{"compound": "MgO", "space_group": "Fm-3m", "system": "Na on Mg's site next to Ti on Mg's site, charge -1, spin 1, about C2v symmetry, nucleus: O with 6 Mg at 2.08 to 2.13 Å, 4.72 Å from the atom with the most spin, mean of 4 alike", "method": "HSE06 hybrid DFT", "smallest-magnitude principal value of the ¹⁷O hyperfine tensor [MHz]": -0.16, "¹⁷O A-tensor eigenvalue of intermediate magnitude [MHz]": -0.17, "principal component of A(¹⁷O) with the largest absolute value [MHz]": -0.53, "core-polarisation term of the isotropic ¹⁷O HFCC [MHz]": 0.01}